Task: estimate the TASK result for an N vacancy with added H near the interface of Si3N4 on the polar faces of Al0.25Ga0.75N (1.4 Å inside Al0.25Ga0.75N from interface 1, where its (0001) metal face meets Si3N4) (remark: one site in one model; one charge is only metastable; the passivant doesn't stay bonded at the defect; its depth differs with its charge; the same calculation in HSE06 missed its lab check).
Answer: trap energy ET − EV for the +4/+2 transition, with respect to the Al0.25Ga0.75N valence band -0.21 eV